Calculated properties

| formula | space group | system | functional | lattice constant a [Å] | lattice constant b [Å] | lattice constant c [Å] | density [g/cm³] | mean distance to the nearest neighbour [Å] | shortest distance from W to its first shell of neighbours [Å] |
|---|---|---|---|---|---|---|---|---|---|
| MoW3Si8 | C2/m, no. 12 | -0.75% [100] uniaxial strain | DFT-PBEsol | 12.29 | 3.207 | 8.454 | 9.079 | 2.588 | 2.597 |